Computed values

[LAK] VWN2 (space group Pmm2), -0.8% uniaxial strain along [001]: density of states N(E) averaged over approximately EF ± 0.2 eV = 0.482 states/eV per atom, avg. Fermi velocity vF = 3.905 10⁵ m/s, strain energy per atom = 1.299 meV per atom, uniaxial stress (tension positive) = -4.912 GPa
[vdW-DF-cx] PtZrSi2 (space group Pmn2_1), +2.4% (010) biaxial strain, out-of-plane dimension fixed: density of states N(E) averaged over approximately EF ± 0.2 eV = 0.319 states/eV per atom
[GGA-PBEsol] rocksalt silicon carbide (space group Fm-3m): density of states N(E) averaged over approximately EF ± 0.2 eV = 0.137 states/eV per atom, avg. Fermi velocity vF = 5.075 10⁵ m/s
[PBE+D3(BJ)] WVS3Se (space group P3m1), +1.6% biaxial strain in the (0001) plane, other dimensions held: density of states N(E) averaged over approximately EF ± 0.2 eV = 0.241 states/eV per atom, spin polarisation near the Fermi level = -41.29 %, max. atomic spin moment ms = 0.685 Bohr magnetons, strain energy per atom = 7.009 meV per atom, direction-averaged in-plane stress σip (positive for tension) = 3.838 GPa
[r²SCAN] ordered Zr0.5Ti0.5Si0.5Ge0.5 (space group Pmm2): density of states N(E) averaged over approximately EF ± 0.2 eV = 0.435 states/eV per atom
[LDA] Co2Si (dicobalt silicide) (space group P6_3/mmc): density of states N(E) averaged over approximately EF ± 0.2 eV = 0.898 states/eV per atom
[PBEsol+U] Sr2CrVO6 (space group P4/mmm) (remark: not the ground state): density of states N(E) averaged over approximately EF ± 0.2 eV = 0.181 states/eV per atom, spin polarisation near the Fermi level = 100 %, max. atomic spin moment ms = 2.498 Bohr magnetons
[GGA-PBEsol] NiSc6Te2 (space group P-62m): density of states N(E) averaged over approximately EF ± 0.2 eV = 1.276 states/eV per atom
[GGA-PBE] ordered LaNiGa1.5Al0.5 (space group Amm2), biaxially strained by +1.5% in the (010) plane: density of states N(E) averaged over approximately EF ± 0.2 eV = 0.725 states/eV per atom, strain energy per atom = 4.894 meV per atom, direction-averaged in-plane stress σip (positive for tension) = 2.489 GPa
[LDA] PdIrMn3Mo3 (space group Pm): density of states N(E) averaged over approximately EF ± 0.2 eV = 1.169 states/eV per atom
[SCAN] tetragonal Ni2BaAs2 (space group I4/mmm): density of states N(E) averaged over approximately EF ± 0.2 eV = 0.694 states/eV per atom
[LDA] HFeS2 (space group Cmcm), at 9 GPa (remark: doubtful): density of states N(E) averaged over approximately EF ± 0.2 eV = 0.696 states/eV per atom
[LDA] Ni3CoGe4 (space group Pm): density of states N(E) averaged over approximately EF ± 0.2 eV = 0.333 states/eV per atom
[PBE+D3] Ag2H (space group P-3m1): density of states N(E) averaged over approximately EF ± 0.2 eV = 0.136 states/eV per atom
[GGA-PBE] SnSi2CGe2 (space group Imm2), uniaxially strained by +2.4% along [010], zero transverse strain: density of states N(E) averaged over approximately EF ± 0.2 eV = 0.016 states/eV per atom, strain energy per atom = 6.410 meV per atom, uniaxial stress (tension positive) = 4.211 GPa
[r²SCAN] hexagonal nickel(II) selenide, at 7.5 GPa: density of states N(E) averaged over approximately EF ± 0.2 eV = 0.599 states/eV per atom, avg. Fermi velocity vF = 4.231 10⁵ m/s
[LDA] NbHfPb2O6 (space group P4/mmm), uniaxially strained by -3% along [100], zero transverse strain: density of states N(E) averaged over approximately EF ± 0.2 eV = 0.334 states/eV per atom, strain energy per atom = 16.29 meV per atom, uniaxial stress (tension positive) = -13.52 GPa
[r²SCAN] CoRuSi4 (space group R-3m), at 1.5 GPa: density of states N(E) averaged over approximately EF ± 0.2 eV = 0.281 states/eV per atom
[LDA] V3NbSi4 (space group Pmmm): density of states N(E) averaged over approximately EF ± 0.2 eV = 0.697 states/eV per atom
[WC] NiAs-type molybdenum mononitride (space group P6_3/mmc), uniaxially strained by +1% along [0001], zero transverse strain: density of states N(E) averaged over approximately EF ± 0.2 eV = 0.822 states/eV per atom, avg. Fermi velocity vF = 3.539 10⁵ m/s
[revPBE] CrWN2 (space group P-6m2), -0.5% biaxial strain in the (0001) plane: density of states N(E) averaged over approximately EF ± 0.2 eV = 0.754 states/eV per atom, avg. Fermi velocity vF = 2.895 10⁵ m/s, spin polarisation near the Fermi level = 38.27 %, max. atomic spin moment ms = 0.990 Bohr magnetons
[GGA-PBEsol] Sc2ZnSn (space group P4/mmm), on the lattice of Sc2ZnPb: density of states N(E) averaged over approximately EF ± 0.2 eV = 0.611 states/eV per atom, avg. Fermi velocity vF = 3.186 10⁵ m/s
[GGA-PBE] IrV3O6 (space group R3m), -3% biaxial strain in the (0001) plane: density of states N(E) averaged over approximately EF ± 0.2 eV = 0.572 states/eV per atom, strain energy per atom = 18.03 meV per atom, direction-averaged in-plane stress σip (positive for tension) = -4.205 GPa
[GGA-PBEsol] Ti3NbGe4 (space group Pmmm), [100], [001] shear strain component = +3%: density of states N(E) averaged over approximately EF ± 0.2 eV = 0.583 states/eV per atom, strain energy per atom = 7.187 meV per atom, shear component of the stress tensor = 4.853 GPa
[GGA-PBE] FeTi3Si4 (space group R3), in the unit cell of Mn3FeSi4: density of states N(E) averaged over approximately EF ± 0.2 eV = 0.622 states/eV per atom
[RPBE] Hg2BaP2 (space group I4/mmm): density of states N(E) averaged over approximately EF ± 0.2 eV = 0.353 states/eV per atom
[GGA-PBEsol] MnRbTe2 (space group I-4m2): density of states N(E) averaged over approximately EF ± 0.2 eV = 0.408 states/eV per atom, avg. Fermi velocity vF = 3.769 10⁵ m/s, spin polarisation near the Fermi level = 100 %, max. atomic spin moment ms = 3.986 Bohr magnetons
[GGA-PBE] half-Heusler MnNiSb, at 20 GPa: density of states N(E) averaged over approximately EF ± 0.2 eV = 0.312 states/eV per atom, avg. Fermi velocity vF = 6.904 10⁵ m/s, spin polarisation near the Fermi level = 39.62 %, max. atomic spin moment ms = 3.383 Bohr magnetons [expt.: MnNiSb (half-Heusler, F-43m) at ambient pressure: ordered moment 3.85 μB (for Mn, spin moment only, XMCD sum rules)]
[r²SCAN] Ti2WSi2Ge4 (space group C2), +1.6% uniaxial strain along [010]: density of states N(E) averaged over approximately EF ± 0.2 eV = 0.286 states/eV per atom, strain energy per atom = 3.158 meV per atom, uniaxial stress (tension positive) = 4.256 GPa
[LDA] MoWNbSi6 (space group I4mm): density of states N(E) averaged over approximately EF ± 0.2 eV = 0.222 states/eV per atom
[GGA-PBEsol] ordered W0.5Mo0.5Co3 (space group P-6m2), at 5 GPa: density of states N(E) averaged over approximately EF ± 0.2 eV = 0.820 states/eV per atom, spin polarisation near the Fermi level = -3.36 %, max. atomic spin moment ms = 0.296 Bohr magnetons
[GGA-PBE] Al5CoTaTi (space group P4/mmm): density of states N(E) averaged over approximately EF ± 0.2 eV = 0.616 states/eV per atom, Hill-averaged shear modulus GH = 78.87 GPa, Young's modulus (Voigt–Reuss–Hill average) = 196.7 GPa, elastic constant C11 = 198.2 GPa, elastic constant C12 = 123.9 GPa, elastic constant C13 = 74.75 GPa